| Formula | System | Theory | Remark | Adsorption energy of the reacted state relative to the gas-phase molecule (negative if exothermic) [eV] |
|---|---|---|---|---|
| NbCl5 adsorbed on a bare RuAl(110) slab | coverage 1.00 per nm², reacted: split into NbCl3 (on Al and Ru) and 2 × Cl (on Al and Ru), 2 Nb-Cl bonds opened | rev-vdW-DF2 | the same calculation in r2SCAN+rVV10 missed its lab check; other products may be lower | -4.27 |
| acetic acid adsorbed on Si(100)-(2×1), with one OH and one H on each dimer, and every OH on the same side of the row | coverage 0.85 per nm², reacted: 1 of its O on 1 Si, 1 of its C on 1 Si, inserted into a surface bond, and in the surface 1 Si-Si bond opened | r2SCAN+rVV10 | not checked against measurements; other products may be lower | -1.00 |
| CF2 on an a-Al2O3 slab with a surface density of 7.2 F per nm² | coverage 0.90 per nm², reacted: split into CF (on Al and O) and F (on Al), 1 C-F bond opened | ωB97M-V//r2SCAN+rVV10 | not checked against measurements; one small patch, and a learned potential made the glass; the surface is metastable, as it has a lower form; other products may be lower | -2.92 |
| NF3 adsorbed on the hydroxylated (-111) surface of monoclinic HfO2 carrying 2.3 terminal OH, 2.3 bridging OH and 2.3 H2O per nm² | coverage 0.76 per nm², reacted: split into NOF (with O from the surface, unbound) and 2 × F (on Hf), 2 F-N bonds opened | RPBE-D3//r2SCAN+rVV10 | not checked against measurements; other products may be lower | -4.62 |